crystal; method; remark; bond dissociation energy at 0 K [eV]
gas-phase dissociation SiH2MeCl → SiHMeCl + H; r2SCAN-D4//ωB97X-D3(BJ); not checked against measurements; 3.73